{"formula": "ZrTi3As4", "sg": "P3m1", "xc": "DFT-r2SCAN", "B0 [GPa]": 126}
{"formula": "(011) Rb2Pb2Te3 surface", "sg": "Pnma", "xc": "r2SCAN+rVV10", "surface energy σ [J m⁻²]": 0.30}
{"formula": "ZrVC2", "sg": "R-3m", "xc": "DFT-r2SCAN", "magnetic moment per atom [μB per atom]": 0.00}
{"formula": "Zr3SnO8", "sg": "P-43m", "xc": "r2SCAN, of the electrons alone, at long wavelengths", "optical birefringence": 0.000, "refractive index n": 2.237}
{"formula": "(001) CaAu6 surface", "sg": "C2/c", "xc": "DFT-r2SCAN", "work function [eV]": 4.88}
{"formula": "Ce2Mo2C3", "sg": "C2/m", "xc": "DFT-r2SCAN", "magnetic moment per atom [μB per atom]": 0.00}
{"formula": "W7Mo", "sg": "R-3m", "xc": "DFT-PBEsol", "mass per unit volume [g/cm3]": 18.34, "ΔE vs. competing phases [meV atom⁻¹]": -2, "DOS(EF) [per eV per atom]": 0.42}
{"formula": "ZnSO4·H2O", "sg": "C2/c", "xc": "G0W0@r2SCAN", "theoretical Eg^QP (G₀W₀) [eV]": 8.18}